First-principles data

When the C–Sc complex (C_i–Sc_Si) in 4H-silicon carbide (4H polytype, charge 0, spin 1/2, on the quasi-cubic site of Si, about Cs symmetry, nucleus: Si with 4 C at 1.75 to 1.86 Å, 2.82 Å from the atom with the most spin) is calculated with HSE, the ∫(ρ↑ − ρ↓) dV over the atom's Voronoi cell is 0.055 electrons, the s-orbital spin population in the atom's PAW sphere is 0.010 electrons, the integrated p spin density inside the atomic PAW sphere is 0.034 electrons and the d-projected spin magnetization within the atom's PAW sphere is 0.006 electrons.
When Ag on Hf's site in HfZrO4 (space group Pc) (polar orthorhombic phase, Hf and Zr in alternate (001) planes, charge 0, spin 1/2, about C1 symmetry, nucleus: Ag with 5 O at 1.99 to 2.53 Å, part of the defect, 2.53 Å from the atom with the most spin) is calculated with PBEsol on HSE06 geometries, the ∫(ρ↑ − ρ↓) dV over the atom's Voronoi cell is 0.080 electrons.
When the W–Si complex (W_Hf–Si_Hf) in monoclinic hafnia (space group #14) (charge +1, spin 1/2, about C1 symmetry, nucleus: Si with 4 O at 1.64 to 1.71 Å, part of the defect, 3.82 Å from the atom with the most spin) is calculated with HSE, the ∫(ρ↑ − ρ↓) dV over the atom's Voronoi cell is 0.000 electrons.
We ran r2SCAN on HSE06 geometries on the vacancy–La complex (V_O–La_Hf) in hafnium silicate (HfSiO4) (space group #141) (charge 0, spin 1/2, about Cs symmetry, nucleus: La with 7 O at 2.30 to 2.46 Å, part of the defect, 3.57 Å from the atom with the most spin) (remark: this charge is never the stable one) and found that its ∫(ρ↑ − ρ↓) dV over the atom's Voronoi cell is 0.077 electrons.
When the vacancy–Nb complex (V_O–Nb_Zr) in baddeleyite (zirconium dioxide) (charge -1, spin 1, on the O site with 4 Zr at a mean 2.21 Å, about C1 symmetry, nucleus: Zr with 6 O at 2.01 to 2.32 Å, 3.3 Å from the atom with the most spin) is calculated with DD-PBE0 on HSE06 geometries, the ∫(ρ↑ − ρ↓) dV over the atom's Voronoi cell is -0.007 electrons.
We ran PBEsol on HSE06 geometries on the Y–La complex (Y_Al–La_Al) in α-aluminum oxide (charge +1, spin 1/2, about C1 symmetry, nucleus: La with 10 O at 2.15 to 3.01 Å, part of the defect, 4.1 Å from the atom with the most spin) and found that its ∫(ρ↑ − ρ↓) dV over the atom's Voronoi cell is 0.042 electrons.
We ran r2SCAN on HSE06 geometries on the P–Mn complex (P_N–Mn_Ga) in wurtzite gallium nitride (charge +1, spin 3/2, about Cs symmetry, nucleus: Ga with 4 N at 1.92 to 1.98 Å, 2.89 Å from the atom with the most spin, mean of 2 alike) and found that its ∫(ρ↑ − ρ↓) dV over the atom's Voronoi cell is 0.006 electrons.
When Ag on Si's site in zinc-blende SiGe (space group F-43m) (an ordered alloy, charge +1, spin 1, about Cs symmetry, nucleus: Si with 4 Ge at 2.37 to 2.40 Å, 4.72 Å from the atom with the most spin, mean of 2 alike) is calculated with r2SCAN on HSE06 geometries, the ∫(ρ↑ − ρ↓) dV over the atom's Voronoi cell is 0.034 electrons.
We ran PBEsol on HSE06 geometries on a W-for-Sn substitution (W_Sn) in tetragonal rutile tin dioxide (charge +1, spin 1/2, about D2h symmetry, nucleus: Sn with 6 O at 2.06 to 2.11 Å, 3.73 Å from the atom with the most spin, mean of 4 alike) (remark: sensitive to the k-mesh) and found that its ∫(ρ↑ − ρ↓) dV over the atom's Voronoi cell is 0.005 electrons.
We ran r2SCAN on HSE06 geometries on the Sn–Mg complex (Sn_Si–Mg_Si) in alpha-quartz silica (charge -1, spin 1/2, about C1 symmetry, nucleus: Si with 4 O at 1.61 to 1.62 Å, 5.42 Å from the atom with the most spin) (remark: HSE06, which gave the structure, may spread the hole too far) and found that its ∫(ρ↑ − ρ↓) dV over the atom's Voronoi cell is 0.000 electrons.
When Mg on Ga's site next to Mg on Ga's site in zinc-blende GaP (space group F-43m) (charge -1, spin 1/2, about C2v symmetry, nucleus: P with 3 Ga at 2.33 to 2.35 Å and 1 Mg at 2.48 Å, 3.89 Å from the atom with the most spin, mean of 2 alike) is calculated with HSE (remark: probably depends on the cell's size), the ∫(ρ↑ − ρ↓) dV over the atom's Voronoi cell is 0.092 electrons, the s-orbital spin population in the atom's PAW sphere is 0.003 electrons and the integrated p spin density inside the atomic PAW sphere is 0.056 electrons.
We ran r2SCAN on HSE06 geometries on the vacancy–Mg complex (V_C–Mg_C) in diamond (carbon) (charge +1, spin 3/2, about C2h symmetry, nucleus: C with 4 C at 1.49 to 1.55 Å, 1.49 Å from the atom with the most spin, mean of 2 alike) (remark: a state with opposed spins is lower; the ground state is unsure) and found that its ∫(ρ↑ − ρ↓) dV over the atom's Voronoi cell is -0.006 electrons.
We ran DD-PBE0 on HSE06 geometries on the Zr–Li complex (Zr_Ga–Li_Ga) in monoclinic gallium(III) oxide (charge 0, spin 1/2, on the Ga site with 4 O at a mean 1.84 Å and the Ga site with 6 O at a mean 2.00 Å, about C1 symmetry, nucleus: Ga with 4 O at 1.83 to 1.86 Å, 3.28 Å from the atom with the most spin) and found that its ∫(ρ↑ − ρ↓) dV over the atom's Voronoi cell is -0.002 electrons.
We ran DD-PBE0 on HSE06 geometries on Ga on Si's site next to interstitial Cr in diamond cubic Si (space group Fd-3m) (charge 0, spin 5/2, about C3v symmetry, nucleus: Si with 4 Si at 2.36 Å, 4.53 Å from the atom with the most spin, mean of 3 alike) and found that its ∫(ρ↑ − ρ↓) dV over the atom's Voronoi cell is 0.010 electrons.